DFT results

| formula | symmetry | system | theory | remark | theoretical energy gap [eV] | experiment |
|---|---|---|---|---|---|---|
| Sn4Zn3PbSe2Te6 | Pm, monoclinic | - | PBEsol | doubtful: the gap is so narrow that the bands may be crossed or inverted | 0.10 | - |
| C8H4Cr2Te8P2 | Cmce, orthorhombic | - | r²SCAN0 | - | 1.89 | - |
| CSe2 (carbon diselenide) | P4_2/mnm, tetragonal | at 3 GPa | HSE06+D3 | - | 2.20 | - |
| ordered NiPdSb0.5As0.5 | P4mm, tetragonal | - | HISS | - | 0.00 | - |
| La2Ni3MnSi4 | P-4m2, tetragonal | - | HSE06 | - | 0.00 | - |
| Ir2As3N | P2_1, monoclinic | on the lattice of Ir2P3N | HSE06 | - | 0.88 | - |
| Mg3Zn3S4Se2 | P3m1, trigonal | - | HSE06 | - | 3.08 | - |
| AsNO2F6 | C2/m, monoclinic | at 1 GPa | optPBE-vdW | - | 3.42 | - |
| Pt2NiPdGe2 | P-4m2 | - | vdW-DF-C09 | - | 0.00 | - |
| ordered Hg0.4Zn0.6Se0.6Te0.4 | Cm, monoclinic | - | r2SCAN | - | 0.39 | - |
| SnS (tin(II) sulfide) | P6_3/mmc, hexagonal | - | r²SCAN-L | - | 0.00 | SnS (orthorhombic, Pnma): band gap = 1.1 eV (approximate) |
| Ru2RhCo4Ni | P4/mmm | - | r2SCAN | - | 0.00 | - |
| WRu4 | I4/m | on the lattice of WAl4 | HSE12s | - | 0.00 | - |
| ordered Ta4CoAl0.5Ga0.5 | P422, tetragonal | -3% biaxial strain in the (001) plane, other dimensions held | HISS | - | 0.00 | - |
| C4H4N8O2 | P2_1/c, monoclinic | +2.4% uniaxial strain along [001], other dimensions held | LDA | - | 2.27 | - |
| Nb2VNi | Ama2 | -1.6% uniaxial strain along [010] | HSEsol+SOC | - | 0.00 | - |
| AlGeTaO6 | P4_2nm, tetragonal | +1% uniaxial strain along [001] | r2SCAN | - | 2.51 | - |
| ordered Ga0.75Al0.25Se0.625S0.375 | P3m1, trigonal | - | CAM-B3LYP | - | 4.59 | - |
| rocksaline MgWN2 | - | - | HSE06 | - | 1.56 | - |
| Ir3Cd7 | Im-3m, cubic | -1.5% biaxial strain in the (111) plane | PBEsol | - | 0.00 | - |
| TiMo2Cu | P4mm | - | LAK | - | 0.00 | - |
| CH8N4O4Se | P-1 | - | HSEsol | - | 5.94 | - |
| GaSc2N3 | Cmcm | -3% biaxial strain in the (100) plane | r2SCAN | - | 1.49 | - |
| Hf5MnRh4 | P4/mmm, tetragonal | - | HSE03 | - | 0.00 | - |
| CaTa2O6 (calcium metatantalate) | P4/mmm, tetragonal | - | PBEsol | - | 2.02 | CaTa2O6 (phase not stated): band gap = 4.0 eV |
| ScTa2Ga4 | I4/mmm, tetragonal | +1.5% biaxial strain in the (001) plane | LDA (VWN) | - | 0.00 | - |
| ordered GaTeCl0.5Br0.5 | Cm, monoclinic | on the lattice of Al2Te2ClBr | revM06 | - | 3.48 | - |
| Ti3Si5Ge | C2, monoclinic | -1.5% uniaxial strain along [100] | HSE06 | - | 0.00 | - |
| Co2PdPtNi5 | P-1, triclinic | P-1 order with 0% unlike pairs | PBEsol | doubtful: it relaxed to a cell whose proportions differ from the given one's by over 8% | 0.00 | - |
| ordered Mg0.6Hg0.4S0.2Te0.8 | R3m, rhombohedral | +3% uniaxial strain along [1-100] | SOGGA11-X | - | 2.80 | - |
| KCu4Bi3 | P4/mmm, tetragonal | - | HSE06 | - | 0.00 | - |
| WSn2 | Fddd, orthorhombic | - | HSE06 | - | 0.00 | - |